Computed values

HSE06 run on ZnCd3Se3Te [Pm] finished: a-axis length = 7.093 Å, b = 4.348 Å, unit-cell parameter c = 7.515 Å
r²SCAN run on NbInO4 [P2/c], Zr substitutional on In, sublattice concentration 1/4 finished: a-axis length = 4.885 Å, b = 5.769 Å, unit-cell parameter c = 5.166 Å, ⟨dNN⟩ (dopant site, 6-fold coordination) = 2.123 Å, per-atom volume change ΔV/V0 = 0.273 %